With DFT (r2SCAN), we obtain for cubic Rh3Ca2P (P4_132, cubic) a formation energy from the elements of -0.80 eV per atom.